Si(111):H with one H on every top-layer Si atom, plus 3.5 adsorbed H per nm², removal of one surface atom as SiH3(g), surface unit cell of 1.15 nm²
functional: RPBE//r2SCAN+rVV10
remark: not checked against measurements; a rebuilt layer, which a real surface needn't reach; an upper bound
removal energy (at the easiest site found, with any ligands taken from the surface): 2.64 eV

first transition state in the aqueous oxidation of the Si-Si bond of SiH2F-SiH3 (a cluster model of silicon) by peracetic acid with HF, 3 further explicit waters, etchant at 1 mol/L, its parts already together, multistep oxidation; at this point: Si-O forms and H transfer
functional: B3LYP-D4/C-PCM
Si-Si distance (bond to the leaving group): 2.358 Å
magnitude of the imaginary frequency: 442 cm-1
Si-O distance (forming bond): 2.143 Å
angle between the forming bond and the bond to the leaving group: 81 degrees